DFT results

| formula | space group | theory | average volume per atom [Å^3/atom] |
|---|---|---|---|
| monoclinic NbTa₃N₄O₄ | Cm, #8 | DFT-PBEsol | 13.4 |